DFT-HSE06 predicts that Ge on Te's site in rhombohedral Sb2Te3 (R-3m) (on the 6c site with 3 Sb neighbours at a mean 3.00 Å) has a nearest-neighbour Ge–Sb distance, charge state -2 of 2.78 Å and a germanium displacement from the lattice site in the -2 charge state of 0.29 Å.